Simulation summary

We ran HSE06+D3 on monoclinic Bi$_{2}$Ga$_{4}$O$_{10}$ in P2$_{1}$/c and found that its net spin moment is 0.0 μB/atom.
We ran r2SCAN on VSi6C6HS2 in P3m1 and found that its volume is 12 Å³ per atom.
We ran r2SCAN on MoBe12 in I4/mmm and found that its bulk modulus is 144 GPa.
We ran PBEsol on triclinic Cr$_{2}$Gd$_{4}$NiO$_{12}$Ti in P-1 and found that its elastic shear modulus is 89 GPa and its tensile modulus is 231 GPa.
We ran GW (G0W0 from r2SCAN) on triclinic KS$_{4}$Ta in P1 (start: r²SCAN) and found that its theoretical bandgap energy is 2.7 eV.
When a (112)-oriented surface of NaTcO(AsO4) in Pnma is calculated with r2SCAN (remark: may be polar), the specific surface energy is 0.7 J/m².
We ran r2SCAN on TiGeO4 in P21/c and found that its bulk modulus is 244 GPa.
We ran r2SCAN on triclinic BaFe$_{2}$GeSe$_{6}$ in P1 and found that its net spin moment is 0.0 μB/atom.
We ran r2SCAN on hexagonal AuNi$_{2}$ in P6/mmm and found that its calculated density is 13.31 g/cm3, its energy above the convex hull of competing phases is 186 meV/atom, its cohesive energy E$_{c}$ is 4.06 eV atom⁻¹ and its DOS at the Fermi level is 0.95 per eV per atom.
When rhombohedral Fe$_{7}$IrNb$_{8}$Sb$_{8}$ in R3m is calculated with r2SCAN (remark: the magnetic order is undecided), the maximum atomic magnetic moment μ$_{max}$ is 1.53 μB, the μ_0M_s is 0.00 T and the abs(P(E$_{F}$)) is 0.00 %.
When hexagonal AlMn$_{3}$Nb$_{3}$Si$_{2}$ in P-62m is calculated with r2SCAN, the elastic shear modulus is 89 GPa and the tensile modulus is 223 GPa.
When FeCrTe5 in P21/c is calculated with r2SCAN+rVV10, the volume is 26 Å³ per atom.
We ran r2SCAN on rhombohedral Ni$_{9}$SiTi$_{2}$ in R-3m and found that its volume is 11 Å³ per atom.
We ran r2SCAN on AlGe3MoN5 in P1 and found that its energy above the convex hull of competing phases is 15 meV/atom and its DOS at the Fermi level is 0.04 per eV per atom.
When a (100) slab of tetragonal AlW$_{4}$ in I4/m is calculated with r2SCAN, the work function φ is 4.2 eV.
We ran r2SCAN+rVV10 on triclinic S$_{6}$Sn in P-1 and found that its formation energy per atom is -0.2 eV atom⁻¹.
We ran HSEsol on trigonal AlCsFO$_{4}$P in P3 and found that its net spin moment is 0.0 μB/atom.
When rhombohedral W$_{4}$Zn$_{3}$ in R-3m is calculated with r2SCAN, the calculated density is 14.57 g/cm3, the energy above the convex hull of competing phases is 238 meV/atom, the cohesive energy E$_{c}$ is 4.95 eV atom⁻¹ and the DOS at the Fermi level is 0.17 per eV per atom.
We ran r2SCAN on rhombohedral FeO$_{3}$Tl in R3m and found that its calculated density is 8.19 g/cm3, its energy above the convex hull of competing phases is 38 meV/atom and its cohesive energy E$_{c}$ is 4.25 eV atom⁻¹.
When orthorhombic BBeF$_{2}$O$_{4}$P in Fdd2 is calculated with r2SCAN0, the theoretical bandgap energy is 9.9 eV.
When Zn2ZrTiTe6 in P-3m1 is calculated with r2SCAN+rVV10, the calculated density is 5.86 g/cm3, the energy above the convex hull of competing phases is 128 meV/atom, the cohesive energy E$_{c}$ is 3.58 eV atom⁻¹ and the DOS at the Fermi level is 0.35 per eV per atom.
When monoclinic Cu$_{4}$MoO$_{5}$ in Cm (spin-unpolarized) is calculated with r2SCAN, the formation energy per atom is -1.1 eV atom⁻¹.
We ran r2SCAN on BaMnSe2 in Pnma and found that its calculated density is 5.00 g/cm3 and its cohesive energy E$_{c}$ is 4.26 eV atom⁻¹.
When α-zirconium nitride iodide is calculated with r2SCAN+rVV10, the bulk modulus is 42 GPa.
When InGaS in P-3m1 is calculated with r2SCAN+rVV10, the calculated density is 5.10 g/cm3, the energy above the convex hull of competing phases is 71 meV/atom, the cohesive energy E$_{c}$ is 3.36 eV atom⁻¹ and the DOS at the Fermi level is 0.09 per eV per atom.
When triclinic Ba$_{2}$Te$_{5}$Ti$_{2}$ in P-1 is calculated with r2SCAN (remark: the magnetic order is undecided), the net spin moment is 0.2 μB/atom.
We ran r2SCAN on monoclinic CuGaO in C2/m and found that its calculated density is 6.99 g/cm3, its energy above the convex hull of competing phases is 203 meV/atom, its cohesive energy E$_{c}$ is 4.19 eV atom⁻¹ and its DOS at the Fermi level is 0.16 per eV per atom.
When 1T-chromium diselenide is calculated with r2SCAN+rVV10, the maximum atomic magnetic moment μ$_{max}$ is 2.65 μB, the μ_0M_s is 0.44 T, the abs(P(E$_{F}$)) is 53 % and the FM stabilisation energy against the most favourable competing order is 10 meV per magnetic atom.
We ran r2SCAN on Ta4V13Cr3B16 in Pmmm and found that its formation energy per atom is -0.8 eV atom⁻¹.
When YAgTa2Te6 in P63/mcm is calculated with r2SCAN+rVV10, the volume is 28 Å³ per atom.
When tetragonal Fe$_{4}$N$_{4}$Na in I4/m is calculated with PBEsol, the elastic shear modulus is 58 GPa and the tensile modulus is 156 GPa.
We ran r2SCAN on rhombohedral Co$_{7}$Cr$_{4}$Ga$_{3}$ in R-3m and found that its volume is 11 Å³ per atom.